Computed values

- CuGaO₂ (copper gallium oxide) [#65], relaxed from Cmmm structure 1: PBE magnetization M 0.0 μB/atom